Computed values

## amorphous phase of InGaZnO₄ (270 K/ps quench), Ga atom (bonded to 5 O at 1.84 to 2.11 Å), quenched sample no. 4, free of defects
LAK on r2SCAN geometries results
remark: such values missed their lab check; a learned potential made the glass
quadrupole coupling C_Q of ⁷¹Ga: -19.3 MHz